At the PBEsol+DMFT level, Heusler FeCo2Ge (space group No. 225) shows a largest lasting magnetic moment of any d shell in the paramagnetic regime of 2.572 μB and a largest instantaneous d-shell magnetic moment of 2.760 μB.
According to PBEsol+DMFT, cubic perovskite SrFeO3 (space group No. 221) (+2% biaxial strain in the (001) plane) has a largest lasting magnetic moment of any d shell in the paramagnetic regime of 3.738 μB and a largest instantaneous d-shell magnetic moment of 3.901 μB.
According to PBEsol+DMFT, tetragonal MnFe2PtNi2 (space group No. 99) (-1% biaxial strain in the (001) plane) has a largest lasting magnetic moment of any d shell in the paramagnetic regime of 3.282 μB and a largest instantaneous d-shell magnetic moment of 3.501 μB.
At the PBEsol+DMFT level, monoclinic HfZr2VN4 (space group No. 8) (+1.5% uniaxial strain along [100], other dimensions held) shows a largest lasting magnetic moment of any d shell in the paramagnetic regime of 2.076 μB and a largest instantaneous d-shell magnetic moment of 2.503 μB.
According to PBEsol+DMFT, monoclinic W2Nb2C3 (space group No. 12) (on the lattice of Ta2Nb2C3) has a largest lasting magnetic moment of any d shell in the paramagnetic regime of 0.039 μB, a largest instantaneous d-shell magnetic moment of 1.681 μB and a mass enhancement m*/m of 1.036.
According to PBEsol+DMFT, trigonal SrRu2O6 (space group No. 162) has a largest lasting magnetic moment of any d shell in the paramagnetic regime of 0.829 μB, a largest instantaneous d-shell magnetic moment of 1.869 μB and a mass enhancement m*/m of 1.984.
According to PBEsol+DMFT, cubic Be4FeGe (space group No. 216) has a largest lasting magnetic moment of any d shell in the paramagnetic regime of 0.079 μB, a largest instantaneous d-shell magnetic moment of 1.583 μB and a mass enhancement m*/m of 1.073.
At the PBEsol+DMFT level, trigonal Ba3Fe2PbO9 (space group No. 164) (remark: not the ground state) shows a largest lasting magnetic moment of any d shell in the paramagnetic regime of 3.812 μB and a largest instantaneous d-shell magnetic moment of 3.969 μB.
According to PBEsol+DMFT, tetragonal Ti2Ir2Co2CdGa (space group No. 115) (on the lattice of Ti2Ir2Co2ZnGa) has a largest lasting magnetic moment of any d shell in the paramagnetic regime of 0.445 μB, a largest instantaneous d-shell magnetic moment of 1.571 μB and a mass enhancement m*/m of 1.624.
According to PBEsol+DMFT, trigonal W2MoVTe8 (space group No. 156) (-1.5% biaxial strain in the (0001) plane) has a largest lasting magnetic moment of any d shell in the paramagnetic regime of 0.786 μB, a largest instantaneous d-shell magnetic moment of 2.011 μB and a mass enhancement m*/m of 1.742.
At the PBEsol+DMFT level, NaLi2MoO4 (space group I-4) shows a largest lasting magnetic moment of any d shell in the paramagnetic regime of 0.806 μB and a largest instantaneous d-shell magnetic moment of 1.635 μB.
At the PBEsol+DMFT level, trigonal MnBi2O6 (space group No. 162) (remark: not the ground state) shows a largest lasting magnetic moment of any d shell in the paramagnetic regime of 3.105 μB and a largest instantaneous d-shell magnetic moment of 3.331 μB.
According to PBEsol+DMFT, tetragonal Hf3VCo4 (space group No. 123) has a largest lasting magnetic moment of any d shell in the paramagnetic regime of 0.660 μB, a largest instantaneous d-shell magnetic moment of 2.016 μB and a mass enhancement m*/m of 1.798.
According to PBEsol+DMFT, Ca2CrTaO6 (space group C2/m) has a largest lasting magnetic moment of any d shell in the paramagnetic regime of 2.897 μB and a largest instantaneous d-shell magnetic moment of 3.043 μB.
At the PBEsol+DMFT level, V3ZrS8 (space group R-3m) (on the lattice of Hf3ZrS8) shows a largest lasting magnetic moment of any d shell in the paramagnetic regime of 1.084 μB, a largest instantaneous d-shell magnetic moment of 1.915 μB and a mass enhancement m*/m of 2.097.
At the PBEsol+DMFT level, W2MoSe6 (space group P-6m2) (-1.5% biaxial strain in the (0001) plane) shows a largest lasting magnetic moment of any d shell in the paramagnetic regime of 0.000 μB and a largest instantaneous d-shell magnetic moment of 1.743 μB.
According to PBEsol+DMFT, Co2Ir (space group I4/mcm) has a largest lasting magnetic moment of any d shell in the paramagnetic regime of 0.848 μB, a largest instantaneous d-shell magnetic moment of 1.657 μB and a mass enhancement m*/m of 2.181.
At the PBEsol+DMFT level, tetragonal Pb3V2O7 (space group No. 139) shows a largest lasting magnetic moment of any d shell in the paramagnetic regime of 0.523 μB, a largest instantaneous d-shell magnetic moment of 1.589 μB and a mass enhancement m*/m of 1.774.
At the PBEsol+DMFT level, tetragonal Fe4IrAl5 (space group No. 123) shows a largest lasting magnetic moment of any d shell in the paramagnetic regime of 0.603 μB, a largest instantaneous d-shell magnetic moment of 1.732 μB and a mass enhancement m*/m of 1.664.
At the PBEsol+DMFT level, orthorhombic Mn3B4 (space group No. 71) (-2.4% biaxial strain in the (100) plane) shows a largest lasting magnetic moment of any d shell in the paramagnetic regime of 1.084 μB, a largest instantaneous d-shell magnetic moment of 2.133 μB and a mass enhancement m*/m of 2.673.
According to PBEsol+DMFT, trigonal La3TiAl2O9 (space group No. 164) (at 12 GPa) has a largest lasting magnetic moment of any d shell in the paramagnetic regime of 0.884 μB and a largest instantaneous d-shell magnetic moment of 1.365 μB.
According to PBEsol+DMFT, tetragonal Fe6InGe (space group No. 123) (+4.5% shear strain between [110] and [001]) has a largest lasting magnetic moment of any d shell in the paramagnetic regime of 1.925 μB and a largest instantaneous d-shell magnetic moment of 2.376 μB.
According to PBEsol+DMFT, Co2AlGa2 (space group P-3m1) has a largest lasting magnetic moment of any d shell in the paramagnetic regime of 0.205 μB, a largest instantaneous d-shell magnetic moment of 1.359 μB and a mass enhancement m*/m of 1.400.
According to PBEsol+DMFT, monoclinic Ir2Co2RhAl5 (space group No. 12) has a largest lasting magnetic moment of any d shell in the paramagnetic regime of 0.258 μB, a largest instantaneous d-shell magnetic moment of 1.359 μB and a mass enhancement m*/m of 1.371.